Computed values

When an In atom (bonded to 5 O; 3.01 Å from the defect) at interstitial H (charge +1; as a hydroxyl; nearest metals Zn at 2.5 Å, In at 2.6 Å, Ga at 2.6 Å, In at 2.7 Å and In at 3.0 Å) in amorphous In-Ga-Zn-O (In:Ga:Zn = 4:1:1) is calculated with r2SCAN meta-GGA (remark: not checked against measurements; a learned potential made the glass; without the cell's charged background, about 0.2 eV higher per unit of positive charge; with the core hole its sign may differ), the In 1s XPS binding energy shift (initial-state approximation) referenced to the mean of all In sites in the defect-free film is -0.02 eV and the initial-state ΔBE(In 1s) vs. the same atom without the defect is 0.03 eV.